DFT results

At the r²SCAN+rVV10 level, the reaction P-O + HBr → P-Br + H-O of one molecule with one P-O bond in P-doped amorphous SiO2 (PSG) with eight Si atoms for every P atom (simulation cell Si32P4O74) (at one 1.54 Å bond picked as typical, with the attacked P bonded to 4 O, and the leaving O to 1 P and 1 Si at an angle of 157° to the bond) (remark: the glass is a bond-switching model) shows a zero-point vibrational energy correction for the pre-reactive complex with respect to the separated molecule and glass of 0.04 eV and a zero-point contribution to the energy of reaction (referenced to the isolated molecule and pristine glass) of 0.15 eV.
According to r²SCAN+rVV10, the reaction B-C + CH3OH → B-OCH3 + H-C of one molecule with one B-C bond in amorphous SiBCN with 8% H (modelled as Si28B24N54C8H10) (at one 1.6 Å bond picked as typical, with the attacked B bonded to 2 N and 1 C, and the leaving C to 4 B at angles of 108°, 118° and 119° to the bond) (remark: the glass is a bond-switching model; this glass's gap and easiest reactions may be those of defects) has a zero-point vibrational energy correction for the pre-reactive complex with respect to the separated molecule and glass of 0.04 eV, a ΔZPE‡ relative to the separated gas molecule and glass host of -0.03 eV and a zero-point contribution to the energy of reaction (referenced to the isolated molecule and pristine glass) of 0.11 eV.
According to r²SCAN+rVV10, the reaction Si-O + HBr → Si-Br + H-O of one molecule with one Si-O bond in borophosphosilicate glass (Si28B6P4O75, B:P:Si = 3:2:14) (at one 1.6 Å bond picked for a low product, with the attacked Si bonded to 4 O, and the leaving O to 1 B and 1 Si at an angle of 140° to the bond) (remark: the glass is a bond-switching model) has a zero-point vibrational energy correction for the pre-reactive complex with respect to the separated molecule and glass of 0.04 eV and a zero-point contribution to the energy of reaction (referenced to the isolated molecule and pristine glass) of 0.16 eV.
At the r²SCAN+rVV10 level, the reaction Si-H + HBr → Si-Br + H2 of one molecule with one Si-H bond in amorphous hydrogenated silicon with 10 at.% hydrogen content (simulated as H12Si108) (at one 1.5 Å bond picked for a low product, with the attacked Si bonded to 1 H and 3 Si, and the leaving H to 1 Si) (remark: a learned potential made the glass; some cells of the glass have a lower form) shows a zero-point vibrational energy correction for the pre-reactive complex with respect to the separated molecule and glass of 0.04 eV, a ΔZPE‡ relative to the separated gas molecule and glass host of 0.00 eV and a ZPE-corrected minus uncorrected reaction energy (relative to the free gas and the empty glass, by-product released to the gas phase) of -0.07 eV.
At the r²SCAN+rVV10 level, the reaction Ti-O + NH3 → Ti-NH2 + H-O of one molecule with one Ti-O bond in amorphous SrTiO3 network (at one 1.83 Å bond picked as typical, with the attacked Ti bonded to 5 O, and the leaving O to 2 Ti and 2 Sr at angles of 90°, 94° and 129° to the bond) (remark: a learned potential made the glass; other bonds change too) shows a zero-point vibrational energy correction for the pre-reactive complex with respect to the separated molecule and glass of 0.12 eV.
At the r²SCAN+rVV10 level, the reaction Al-O + CH3OH → Al-OCH3 + H-O of one molecule with one Al-O bond in amorphous LaAlO3 network (at one 1.78 Å bond picked for a low transition state and for a low product, with the attacked Al bonded to 4 O, and the leaving O to 3 Al and 1 La at angles of 91°, 92° and 175° to the bond) (remark: a learned potential made the glass) shows a zero-point vibrational energy correction for the pre-reactive complex with respect to the separated molecule and glass of 0.14 eV.
At the r²SCAN+rVV10 level, the reaction Si-O + NH3 → Si-NH2 + H-O of one molecule with one Si-O bond in amorphous TiSi2O6 network (at one 1.64 Å bond picked for a low transition state, with the attacked Si bonded to 4 O, and the leaving O to 1 Si and 1 Ti at an angle of 140° to the bond) (remark: a learned potential made the glass; other bonds change too) shows a zero-point vibrational energy correction for the pre-reactive complex with respect to the separated molecule and glass of 0.12 eV.